First-principles data

## LiGa₂Al₂ (I4/mmm, No. 139)
r2SCAN results
ρph(300 K) along the best-conducting direction (r2SCAN): 5.37 μΩ-cm
ratio of the largest to the smallest principal resistivity calculated with r2SCAN: 3.07
electrical resistivity due to phonon scattering at 77 K, calculated with Ziman's formula and the r2SCAN functional: 1.07 μΩ-cm
r2SCAN phonon-limited TCR at 300 K: 0.37 % per K
Drude relaxation time at 300 K (r2SCAN): 7.8 fs
intraband plasma energy at the r2SCAN level: 9.54 eV

## Ti₂GaC MAX phase
r2SCAN results
ρph(300 K) along the best-conducting direction (r2SCAN): 10.79 μΩ-cm
ratio of the largest to the smallest principal resistivity calculated with r2SCAN: 4.92
electrical resistivity due to phonon scattering at 77 K, calculated with Ziman's formula and the r2SCAN functional: 1.55 μΩ-cm
r2SCAN phonon-limited TCR at 300 K: 0.42 % per K
electron momentum relaxation time at 300 K (Drude model): 22.3 fs
intraband plasma energy at the r2SCAN level: 3.87 eV

## Li3WAl4 (Im-3m)
r2SCAN results
ρph(300 K) along the best-conducting direction (r2SCAN): 24.97 μΩ-cm
ratio of the largest to the smallest principal resistivity calculated with r2SCAN: 1
electrical resistivity due to phonon scattering at 77 K, calculated with Ziman's formula and the r2SCAN functional: 3.66 μΩ-cm
r2SCAN phonon-limited TCR at 300 K: 0.376 % per K
Drude relaxation time at 300 K (r2SCAN): 7.3 fs
intraband plasma energy at the r2SCAN level: 5.17 eV

## LiMgPd2 (Fm-3m)
r2SCAN results
ρph(300 K) along the best-conducting direction (r2SCAN): 2.99 μΩ-cm
ratio of the largest to the smallest principal resistivity calculated with r2SCAN: 1
electron-phonon resistivity at 77 K in the Ziman approximation: 0.51 μΩ-cm
r2SCAN phonon-limited TCR at 300 K: 0.371 % per K
Drude relaxation time at 300 K (r2SCAN): 37.0 fs
intraband plasma energy at the r2SCAN level: 6.64 eV

## Ti2AlN (P63/mmc)
r2SCAN results
ρph(300 K) along the best-conducting direction (r2SCAN): 16.02 μΩ-cm

## Y₃AlN (Pm-3m, No. 221)
r2SCAN results
ρph(300 K) along the best-conducting direction (r2SCAN): 25.47 μΩ-cm

## Th₂Hg (I4/mcm, No. 140)
r2SCAN results
ρph(300 K) along the best-conducting direction (r2SCAN): 34.51 μΩ-cm

## Sr₃Ge₂C₆H₃ (R3m, No. 160)
r2SCAN results
ρph(300 K) along the best-conducting direction (r2SCAN): 10.82 μΩ-cm
ratio of the largest to the smallest principal resistivity calculated with r2SCAN: 59.15
electrical resistivity due to phonon scattering at 77 K, calculated with Ziman's formula and the r2SCAN functional: 1.70 μΩ-cm
r2SCAN phonon-limited TCR at 300 K: 0.649 % per K
Drude relaxation time at 300 K (r2SCAN): 35.3 fs
intraband plasma energy at the r2SCAN level: 2.94 eV